Computed values

In2SnSe4 in P-3m1 | r2SCAN meta-GGA | formation energy -0.57 eV/atom
Tl2SiTe3 in Pnma | vdW-DF-cx | formation energy -0.15 eV/atom